Calculated properties

| compound | space group | system | functional | remark | result |
|---|---|---|---|---|---|
| Sr(BrO3)2·H2O | C2/c | holes | HSE06 with spin–orbit coupling | The holes are so heavy that they may hop rather than move in bands, which the calculation assumes | Seebeck coefficient at 600 K (doping 1e+18 per cm³) 822 μV/K; Seebeck coefficient at 600 K (doping 1e+19 per cm³) 624 μV/K; Seebeck coefficient at 600 K (doping 1e+20 per cm³) 425 μV/K; Seebeck coefficient at 600 K (doping 1e+21 per cm³) 226 μV/K |
| AuCaSb | No. 194 | n-type carriers | r²SCAN with spin–orbit coupling | The undoped crystal's own electrons and holes change the coefficient by 10 μV/K or more up to 10²⁰ per cm³ at 300 K, up to 10²⁰ at 600 K and up to 10²¹ at 900 K, and the second set's often at heavier doping and lower temperature too. Those values, of which some even have their sign reversed, hang on the overlap, and on giving electrons and holes the same relaxation time. r2SCAN can close a real gap | Seebeck coefficient at 600 K (doping 1e+18 per cm³) 4 μV/K |
| ZnS | No. 156 | n-type carriers | HSE06 with spin–orbit coupling | - | Seebeck coefficient at 600 K (doping 1e+18 per cm³) -376 μV/K; Seebeck coefficient at 600 K (doping 1e+19 per cm³) -190 μV/K; Seebeck coefficient at 600 K (doping 1e+20 per cm³) -58 μV/K |
| W2Bi2O9 | No. 60 | p-type carriers | r²SCAN with spin–orbit coupling | - | Seebeck coefficient at 600 K (doping 1e+18 per cm³) 783 μV/K; Seebeck coefficient at 600 K (doping 1e+19 per cm³) 584 μV/K; Seebeck coefficient at 600 K (doping 1e+20 per cm³) 387 μV/K; Seebeck coefficient at 600 K (doping 1e+21 per cm³) 200 μV/K |
| orthorhombic MoGe2 | - | p-type carriers | r²SCAN with spin–orbit coupling | The undoped crystal's own electrons and holes change the coefficient by 10 μV/K or more up to 10²¹ per cm³ at 300 K, up to 10²¹ at 600 K and up to 10²¹ at 900 K, and the second set's often at heavier doping and lower temperature too. Those values, of which some even have their sign reversed, hang on the overlap, and on giving electrons and holes the same relaxation time | Seebeck coefficient at 600 K (doping 1e+19 per cm³) 2 μV/K |
| Fe4TiSi3 | No. 123 | n-type carriers | HSE06 with spin–orbit coupling | - | Seebeck coefficient at 600 K (doping 1e+18 per cm³) -836 μV/K; Seebeck coefficient at 600 K (doping 1e+19 per cm³) -638 μV/K; Seebeck coefficient at 600 K (doping 1e+20 per cm³) -441 μV/K; Seebeck coefficient at 600 K (doping 1e+21 per cm³) -251 μV/K |
| beta-Cu2BaS2 | - | p-type carriers | HSE06 with spin–orbit coupling | - | Seebeck coefficient at 600 K (doping 1e+18 per cm³) 759 μV/K; Seebeck coefficient at 600 K (doping 1e+19 per cm³) 560 μV/K; Seebeck coefficient at 600 K (doping 1e+20 per cm³) 365 μV/K; Seebeck coefficient at 600 K (doping 1e+21 per cm³) 182 μV/K |
| PdLaAs | No. 194 | n-type carriers | HSE06 with spin–orbit coupling | - | Seebeck coefficient at 600 K (doping 1e+18 per cm³) -2 μV/K; Seebeck coefficient at 600 K (doping 1e+19 per cm³) -3 μV/K |
| Rb3B12H12Cl | No. 166 | p-type carriers | HSE06 with spin–orbit coupling | The holes are so heavy that they may hop rather than move in bands, which the calculation assumes | Seebeck coefficient at 600 K (doping 1e+18 per cm³) 807 μV/K; Seebeck coefficient at 600 K (doping 1e+19 per cm³) 608 μV/K; Seebeck coefficient at 600 K (doping 1e+20 per cm³) 410 μV/K; Seebeck coefficient at 600 K (doping 1e+21 per cm³) 212 μV/K |
| PtYGe2 | No. 71 | n-type carriers | HSE06 with spin–orbit coupling | - | Seebeck coefficient at 600 K (doping 1e+18 per cm³) 7 μV/K; Seebeck coefficient at 600 K (doping 1e+19 per cm³) 7 μV/K; Seebeck coefficient at 600 K (doping 1e+20 per cm³) 7 μV/K |
| GaAlSbAs | R3m | holes | HSE06 with spin–orbit coupling | - | Seebeck coefficient at 600 K (doping 1e+18 per cm³) -30 μV/K; Seebeck coefficient at 600 K (doping 1e+19 per cm³) 156 μV/K; Seebeck coefficient at 600 K (doping 1e+20 per cm³) 126 μV/K |
| NiTa2Se7 | No. 12 | p-type carriers | HSE06 with spin–orbit coupling | - | Seebeck coefficient at 600 K (doping 1e+18 per cm³) -2 μV/K; Seebeck coefficient at 600 K (doping 1e+20 per cm³) 6 μV/K |
| K3TaO8 | No. 121 | n-type carriers | HSE06 with spin–orbit coupling | - | Seebeck coefficient at 600 K (doping 1e+18 per cm³) -712 μV/K; Seebeck coefficient at 600 K (doping 1e+19 per cm³) -514 μV/K; Seebeck coefficient at 600 K (doping 1e+20 per cm³) -320 μV/K; Seebeck coefficient at 600 K (doping 1e+21 per cm³) -156 μV/K |
| LaH6P3O6 | No. 2 | n-type carriers | HSE06 with spin–orbit coupling | - | Seebeck coefficient at 600 K (doping 1e+18 per cm³) -752 μV/K; Seebeck coefficient at 600 K (doping 1e+19 per cm³) -554 μV/K; Seebeck coefficient at 600 K (doping 1e+20 per cm³) -356 μV/K; Seebeck coefficient at 600 K (doping 1e+21 per cm³) -159 μV/K |
| Pd2La2O5 | No. 84 | p-type carriers | HSE06 with spin–orbit coupling | The holes are so heavy that they may hop rather than move in bands, which the calculation assumes | Seebeck coefficient at 600 K (doping 1e+18 per cm³) 781 μV/K; Seebeck coefficient at 600 K (doping 1e+19 per cm³) 583 μV/K; Seebeck coefficient at 600 K (doping 1e+20 per cm³) 384 μV/K; Seebeck coefficient at 600 K (doping 1e+21 per cm³) 188 μV/K |
| Sn2Sb2Te4S | No. 164 | n-type carriers | r²SCAN with spin–orbit coupling | The undoped crystal's own electrons and holes change the coefficient by 10 μV/K or more up to 10¹⁸ per cm³ at 300 K, up to 10¹⁹ at 600 K and up to 10²⁰ at 900 K, and the second set's often at heavier doping and lower temperature too. Those values, of which some even have their sign reversed, hang on the gap, and on giving electrons and holes the same relaxation time. r2SCAN usually makes a gap too narrow. HSE06 gives these bands a gap of 0.11 eV | Seebeck coefficient at 600 K (doping 1e+21 per cm³) -88 μV/K |
| SnAgLaTe3 | No. 11 | p-type carriers | r²SCAN with spin–orbit coupling | The undoped crystal's own electrons and holes change the coefficient by 10 μV/K or more up to 10¹⁸ per cm³ at 900 K, and the second set's often at heavier doping and lower temperature too. Those values hang on the gap, and on giving electrons and holes the same relaxation time. r2SCAN usually makes a gap too narrow. HSE06 gives these bands a gap of 1.11 eV | Seebeck coefficient at 600 K (doping 1e+21 per cm³) 53 μV/K |
| Ga2BaO4 | No. 182 | p-type carriers | HSE06 with spin–orbit coupling | The holes are so heavy that they may hop rather than move in bands, which the calculation assumes | Seebeck coefficient at 600 K (doping 1e+18 per cm³) 887 μV/K; Seebeck coefficient at 600 K (doping 1e+19 per cm³) 689 μV/K; Seebeck coefficient at 600 K (doping 1e+20 per cm³) 490 μV/K; Seebeck coefficient at 600 K (doping 1e+21 per cm³) 293 μV/K |
| D024 HfPt3 | P63/mmc | electrons | r²SCAN with spin–orbit coupling | The undoped crystal's own electrons and holes change the coefficient by 10 μV/K or more up to 10²¹ per cm³ at 300 K, up to 10²¹ at 600 K and up to 10²¹ at 900 K, and the second set's often at heavier doping and lower temperature too. Those values hang on the overlap, and on giving electrons and holes the same relaxation time | Seebeck coefficient at 600 K (doping 1e+18 per cm³) -9 μV/K |
| ZnCaOS | No. 186 | p-type carriers | HSE06 with spin–orbit coupling | - | Seebeck coefficient at 600 K (doping 1e+18 per cm³) 657 μV/K; Seebeck coefficient at 600 K (doping 1e+19 per cm³) 459 μV/K; Seebeck coefficient at 600 K (doping 1e+20 per cm³) 268 μV/K; Seebeck coefficient at 600 K (doping 1e+21 per cm³) 105 μV/K |
| ordered BiSbTe1.5Se1.5 | No. 160 | p-type carriers | HSE06 with spin–orbit coupling | - | Seebeck coefficient at 600 K (doping 1e+18 per cm³) 58 μV/K; Seebeck coefficient at 600 K (doping 1e+19 per cm³) 156 μV/K; Seebeck coefficient at 600 K (doping 1e+21 per cm³) 56 μV/K |
| Cu2O | No. 11 | p-type carriers | HSE06 with spin–orbit coupling | - | Seebeck coefficient at 600 K (doping 1e+18 per cm³) 150 μV/K; Seebeck coefficient at 600 K (doping 1e+19 per cm³) 321 μV/K; Seebeck coefficient at 600 K (doping 1e+20 per cm³) 155 μV/K; Seebeck coefficient at 600 K (doping 1e+21 per cm³) 71 μV/K |
| YNaO2 | No. 15 | n-type carriers | HSE06 with spin–orbit coupling | - | Seebeck coefficient at 600 K (doping 1e+18 per cm³) -544 μV/K; Seebeck coefficient at 600 K (doping 1e+19 per cm³) -353 μV/K; Seebeck coefficient at 600 K (doping 1e+20 per cm³) -202 μV/K; Seebeck coefficient at 600 K (doping 1e+21 per cm³) -100 μV/K |
| CuP10 | No. 2 | n-type carriers | r²SCAN with spin–orbit coupling | The undoped crystal's own electrons and holes change the coefficient by 10 μV/K or more up to 10¹⁸ per cm³ at 900 K, and the second set's often at heavier doping and lower temperature too. Those values hang on the gap, and on giving electrons and holes the same relaxation time. r2SCAN usually makes a gap too narrow. HSE06 gives these bands a gap of 1.67 eV | Seebeck coefficient at 600 K (doping 1e+21 per cm³) -75 μV/K |
| BeS | No. 186 | p-type carriers | HSE06 with spin–orbit coupling | - | Seebeck coefficient at 600 K (doping 1e+18 per cm³) 658 μV/K; Seebeck coefficient at 600 K (doping 1e+19 per cm³) 461 μV/K; Seebeck coefficient at 600 K (doping 1e+20 per cm³) 274 μV/K; Seebeck coefficient at 600 K (doping 1e+21 per cm³) 118 μV/K |
| α-ZnP2 | P43212 | holes | HSE06 with spin–orbit coupling | - | Seebeck coefficient at 600 K (doping 1e+18 per cm³) 672 μV/K; Seebeck coefficient at 600 K (doping 1e+19 per cm³) 474 μV/K; Seebeck coefficient at 600 K (doping 1e+20 per cm³) 281 μV/K; Seebeck coefficient at 600 K (doping 1e+21 per cm³) 114 μV/K |
| AuSr2N | No. 63 | p-type carriers | r²SCAN with spin–orbit coupling | The undoped crystal's own electrons and holes change the coefficient by 10 μV/K or more up to 10²⁰ per cm³ at 300 K, up to 10²⁰ at 600 K and up to 10²¹ at 900 K, and the second set's often at heavier doping and lower temperature too. Those values, of which some even have their sign reversed, hang on the gap, and on giving electrons and holes the same relaxation time. r2SCAN can close a real gap | Seebeck coefficient at 600 K (doping 1e+20 per cm³) 7 μV/K |
| Nb7LaO12 | No. 14 | p-type carriers | r²SCAN with spin–orbit coupling | The undoped crystal's own electrons and holes change the coefficient by 10 μV/K or more up to 10¹⁹ per cm³ at 600 K and up to 10²⁰ at 900 K, and the second set's often at heavier doping and lower temperature too. Those values hang on the gap, and on giving electrons and holes the same relaxation time. r2SCAN usually makes a gap too narrow | Seebeck coefficient at 600 K (doping 1e+21 per cm³) 88 μV/K |
| Na2S2O8 | No. 2 | p-type carriers | HSE06 with spin–orbit coupling | The holes are so heavy that they may hop rather than move in bands, which the calculation assumes | Seebeck coefficient at 600 K (doping 1e+18 per cm³) 837 μV/K; Seebeck coefficient at 600 K (doping 1e+19 per cm³) 639 μV/K; Seebeck coefficient at 600 K (doping 1e+20 per cm³) 440 μV/K; Seebeck coefficient at 600 K (doping 1e+21 per cm³) 241 μV/K |
| hexagonal Ge2Sb2Te5 | No. 164 | p-type carriers | HSE06 with spin–orbit coupling | - | Seebeck coefficient at 600 K (doping 1e+21 per cm³) 63 μV/K |
| AuRbBr4 | No. 14 | p-type carriers | HSE06 with spin–orbit coupling | - | Seebeck coefficient at 600 K (doping 1e+18 per cm³) 796 μV/K; Seebeck coefficient at 600 K (doping 1e+19 per cm³) 597 μV/K; Seebeck coefficient at 600 K (doping 1e+20 per cm³) 399 μV/K; Seebeck coefficient at 600 K (doping 1e+21 per cm³) 204 μV/K |
| Ca3N2 | R-3c | holes | HSE06 with spin–orbit coupling | - | Seebeck coefficient at 600 K (doping 1e+18 per cm³) 822 μV/K; Seebeck coefficient at 600 K (doping 1e+19 per cm³) 623 μV/K; Seebeck coefficient at 600 K (doping 1e+20 per cm³) 425 μV/K; Seebeck coefficient at 600 K (doping 1e+21 per cm³) 228 μV/K |